Computed values

[DFT-PBEsol] C1 Ge4 Si3 (P3m1, #156), (11-20) surface, 7.5 Å film: mean density of states in a window of roughly ±0.2 eV centred on E_F = 0.209 states/eV per atom
[PW91] WMoSi4 (P4/mmm), (110) surface, 9.0 Å film: mean density of states in a window of roughly ±0.2 eV centred on E_F = 0.424 states/eV per atom
[DFT-PBEsol] fluorite-type PtSn2 (Fm-3m, #225): mean density of states in a window of roughly ±0.2 eV centred on E_F = 0.347 states/eV per atom, average v_F = 8.809 10⁵ m/s
[DFT (LDA)] Mo1 Se2 Te2 Zr1 (Pm, #6), two-dimensional (2D) nanosheet, 2 layers: mean density of states in a window of roughly ±0.2 eV centred on E_F = 0.553 states/eV per atom
[DFT-PBE] Mo1 O4 W1 (Cmmm, #65), (0 1 0) surface, 14.0 Å film: mean density of states in a window of roughly ±0.2 eV centred on E_F = 0.367 states/eV per atom
[AM05] Mo1 Sb2 W1 (P-6m2, #187): mean density of states in a window of roughly ±0.2 eV centred on E_F = 0.531 states/eV per atom, average v_F = 4.877 10⁵ m/s
[rev-vdW-DF2] WMo3C4 (Imm2), (100) surface, 7.2 Å film (remark: doubtful): mean density of states in a window of roughly ±0.2 eV centred on E_F = 0.412 states/eV per atom
[DFT-PBEsol] 2H-LaBr2, two-dimensional (2D) nanosheet, 1 layer: mean density of states in a window of roughly ±0.2 eV centred on E_F = 1.470 states/eV per atom
[DFT-PBE] Mo3 Nb1 Ta1 Ti1 (Cmm2, #35), (0 1 0) surface, 6.8 Å film: mean density of states in a window of roughly ±0.2 eV centred on E_F = 1.174 states/eV per atom
[PBE+D3(BJ)] Se1 Te1 V1 (P-3m1, #164) (remark: doubtful): mean density of states in a window of roughly ±0.2 eV centred on E_F = 0.309 states/eV per atom, near-E_F spin polarization = -34.68 %
[WC] Nb1 Si4 W1, slab model of the (001) surface, about 12 Å thick: mean density of states in a window of roughly ±0.2 eV centred on E_F = 0.429 states/eV per atom
[DFT-PBEsol] As2 Ba3 La1 (Immm, #71), (1 0 0) surface, 9.3 Å film (remark: doubtful): mean density of states in a window of roughly ±0.2 eV centred on E_F = 0.726 states/eV per atom
[DFT-PBE] rock-salt TiC (Fm-3m, #225), (0 0 1) surface, 8.6 Å film: mean density of states in a window of roughly ±0.2 eV centred on E_F = 0.174 states/eV per atom
[DFT (LDA)] SnGeSb2 (R3m), (11-20) surface, 4.8 Å film: mean density of states in a window of roughly ±0.2 eV centred on E_F = 0.327 states/eV per atom
[DFT-PBEsol] monoclinic CoGe (C2/m, #12), (1 0 0) surface, 5.8 Å film: mean density of states in a window of roughly ±0.2 eV centred on E_F = 0.880 states/eV per atom
[DFT-PBE] Janus PtSSe (P3m1, #156) (remark: doubtful): mean density of states in a window of roughly ±0.2 eV centred on E_F = 0.151 states/eV per atom
[DFT (LDA)] 1T-NiTe2 (P-3m1), (11-20) surface, 9.6 Å film: mean density of states in a window of roughly ±0.2 eV centred on E_F = 0.577 states/eV per atom
[optB86b-vdW] C1 Zn2 (P42/mnm, #136): mean density of states in a window of roughly ±0.2 eV centred on E_F = 0.095 states/eV per atom
[DFT-PBE] TiW2 (P-3m1): mean density of states in a window of roughly ±0.2 eV centred on E_F = 1.043 states/eV per atom, average v_F = 3.759 10⁵ m/s
[DFT-PBEsol] Rb2OsBr6 (Fm-3m): mean density of states in a window of roughly ±0.2 eV centred on E_F = 0.551 states/eV per atom, near-E_F spin polarization = -98.25 %, largest local spin magnetic moment μ_spin = 1.161 μB
[DFT (LDA)] C1 N1 Ta2 (P3m1, #156): mean density of states in a window of roughly ±0.2 eV centred on E_F = 0.579 states/eV per atom
[DFT (LDA)] Ge1 Si1 Ti1 (C2/m, #12), (1 0 0) surface, 20.6 Å film: mean density of states in a window of roughly ±0.2 eV centred on E_F = 0.332 states/eV per atom
[DFT-PBEsol] C1 Zr1, slab model of the (001) surface, about 12 Å thick, with Nb for the outermost Zr: mean density of states in a window of roughly ±0.2 eV centred on E_F = 0.182 states/eV per atom
[RPBE] Hf1 Rh3 (Pm-3m, #221), (1 1 1) surface, 6.8 Å film: mean density of states in a window of roughly ±0.2 eV centred on E_F = 1.154 states/eV per atom
[DFT-PBEsol] tetrataenite (FeNi): mean density of states in a window of roughly ±0.2 eV centred on E_F = 0.626 states/eV per atom, average v_F = 4.536 10⁵ m/s, near-E_F spin polarization = -27.44 %, largest local spin magnetic moment μ_spin = 2.528 μB; vs expt.: Fe0.5Ni0.5 (alloy, Fm-3m): ordered moment = 2.6 μB (for Fe, neutron diffraction and magnetometry)
[RPBE] C2 Cr1 Ti1 (R-3m, #166), (11-20) surface, 7.3 Å film (remark: doubtful): mean density of states in a window of roughly ±0.2 eV centred on E_F = 0.562 states/eV per atom
[DFT-r2SCAN] Hf1 N2 Zr1 (P-6m2, #187), (11-20) surface, 4.7 Å film: mean density of states in a window of roughly ±0.2 eV centred on E_F = 0.635 states/eV per atom
[revPBE+D3(BJ)] Cd1 O1, slab model of the (001) surface, about 12 Å thick (remark: doubtful): mean density of states in a window of roughly ±0.2 eV centred on E_F = 0.049 states/eV per atom
[WC] Ag1 Pb1 (Pm-3m, #221), (1 1 0) surface, 7.8 Å film: mean density of states in a window of roughly ±0.2 eV centred on E_F = 0.503 states/eV per atom
[DFT-PBE] C1 Mo1 Ti1 (P3m1, #156), (11-20) surface, 7.5 Å film: mean density of states in a window of roughly ±0.2 eV centred on E_F = 0.796 states/eV per atom
[PBE+D3(BJ)] Ag3Au, (111) film, about 7 Å thick, with Cd for the outermost Ag: mean density of states in a window of roughly ±0.2 eV centred on E_F = 0.322 states/eV per atom
[PW91] Cd1 Zn1 (P-6m2, #187), (11-20) surface, 8.7 Å film: mean density of states in a window of roughly ±0.2 eV centred on E_F = 0.410 states/eV per atom